First-principles data

Within LDA, SeAsPO6F2 (space group P3) (remark: doubtful: it includes the strain energy of another functional's geometry) is found to have an excess enthalpy over a mechanical mixture of P-3 SeP2O6F2 and P-3 SeAs2O6F2 of 2.364 meV/atom.